transition-state theory on ωB97M-V//PBE0-D3(BJ) predicts that the gas-phase reaction Ga(NEt2) → GaH + EtN=CHMe (remark: not checked against measurements; the saddle lies below the separated products) has a log10 of the first-order rate coefficient at the high-pressure limit, in s⁻¹, at 200 °C of -0.9, a log10 of the first-order rate coefficient at the high-pressure limit, in s⁻¹, at 300 °C of 1.7 and a log10 of the first-order rate coefficient at the high-pressure limit, in s⁻¹, at 400 °C of 3.6.
transition-state theory on CCSD(T)//PBE0-D3(BJ) gives the gas-phase reaction Sr(OtBu)2 → Sr(OH)(OtBu) + Me2C=CH2 (remark: not checked against measurements) a log10 of the first-order rate coefficient at the high-pressure limit, in s⁻¹, at 200 °C of -15.4, a log10 of the first-order rate coefficient at the high-pressure limit, in s⁻¹, at 300 °C of -10.5 and a log10 of the first-order rate coefficient at the high-pressure limit, in s⁻¹, at 400 °C of -6.9.
transition-state theory on CCSD(T)//ωB97M-V gives the gas-phase reaction B(nPr)3 → BH(nPr)2 + propene (remark: not checked against measurements) a log10 of the first-order rate coefficient at the high-pressure limit, in s⁻¹, at 200 °C of -1.0, a log10 of the first-order rate coefficient at the high-pressure limit, in s⁻¹, at 300 °C of 1.4 and a log10 of the first-order rate coefficient at the high-pressure limit, in s⁻¹, at 400 °C of 3.1.
transition-state theory on PBE0-D3(BJ) predicts that the gas-phase reaction GeMe3(NEt2) → GeMe3(NHEt) + C2H4 (remark: not checked against measurements) has a log10 of the first-order rate coefficient at the high-pressure limit, in s⁻¹, at 200 °C of -15.1, a log10 of the first-order rate coefficient at the high-pressure limit, in s⁻¹, at 300 °C of -10.1 and a log10 of the first-order rate coefficient at the high-pressure limit, in s⁻¹, at 400 °C of -6.6.
transition-state theory on ωB97M-V//PBE0-D3(BJ) predicts that the gas-phase reaction Mo(NtBu)2H(NMe2) → Mo(NtBu)2 + HNMe2 (remark: not checked against measurements; the saddle lies below the separated products; a ground state's spin is unsure; the products need a change of spin) has a log10 of the first-order rate coefficient at the high-pressure limit, in s⁻¹, at 200 °C of -10.2, a log10 of the first-order rate coefficient at the high-pressure limit, in s⁻¹, at 300 °C of -5.0 and a log10 of the first-order rate coefficient at the high-pressure limit, in s⁻¹, at 400 °C of -1.4.
transition-state theory on CCSD(T)//PBE0-D3(BJ) predicts that the gas-phase reaction SiH3(nPr) → SiH2 + C3H8 (remark: not checked against measurements) has a log10 of the first-order rate coefficient at the high-pressure limit, in s⁻¹, at 200 °C of -18.4, a log10 of the first-order rate coefficient at the high-pressure limit, in s⁻¹, at 300 °C of -12.8 and a log10 of the first-order rate coefficient at the high-pressure limit, in s⁻¹, at 400 °C of -8.8.
transition-state theory on CCSD(T)//PBE0-D3(BJ) predicts that the gas-phase reaction SiH3(tBu) → SiH2 + isobutane (remark: not checked against measurements) has a log10 of the first-order rate coefficient at the high-pressure limit, in s⁻¹, at 200 °C of -17.3, a log10 of the first-order rate coefficient at the high-pressure limit, in s⁻¹, at 300 °C of -11.8 and a log10 of the first-order rate coefficient at the high-pressure limit, in s⁻¹, at 400 °C of -8.0.
transition-state theory on PBE0-D3(BJ) predicts that the gas-phase reaction GaMe2(NHEt) → GaMe2(NH2) + C2H4 (remark: not checked against measurements; a lower saddle may have been missed) has a log10 of the first-order rate coefficient at the high-pressure limit, in s⁻¹, at 200 °C of -17.6, a log10 of the first-order rate coefficient at the high-pressure limit, in s⁻¹, at 300 °C of -12.1 and a log10 of the first-order rate coefficient at the high-pressure limit, in s⁻¹, at 400 °C of -8.3.
transition-state theory on PBE0-D3(BJ) predicts that the gas-phase reaction SiH3Br → SiH2 + HBr (remark: not checked against measurements; the saddle lies below the separated products) has a log10 of the first-order rate coefficient at the high-pressure limit, in s⁻¹, at 200 °C of -18.1, a log10 of the first-order rate coefficient at the high-pressure limit, in s⁻¹, at 300 °C of -12.0 and a log10 of the first-order rate coefficient at the high-pressure limit, in s⁻¹, at 400 °C of -7.9.
transition-state theory on CCSD(T)//PBE0-D3(BJ) gives the gas-phase reaction ZrCl3(NMe2) → ZrHCl3 + MeN=CH2 (remark: not checked against measurements; the saddle lies below the separated products) a log10 of the first-order rate coefficient at the high-pressure limit, in s⁻¹, at 200 °C of -7.7, a log10 of the first-order rate coefficient at the high-pressure limit, in s⁻¹, at 300 °C of -4.0 and a log10 of the first-order rate coefficient at the high-pressure limit, in s⁻¹, at 400 °C of -1.4.
transition-state theory on CCSD(T)//ωB97M-V gives the gas-phase reaction Ag(OEt) → Ag(OH) + C2H4 (remark: not checked against measurements) a log10 of the first-order rate coefficient at the high-pressure limit, in s⁻¹, at 200 °C of -9.0, a log10 of the first-order rate coefficient at the high-pressure limit, in s⁻¹, at 300 °C of -5.1 and a log10 of the first-order rate coefficient at the high-pressure limit, in s⁻¹, at 400 °C of -2.4.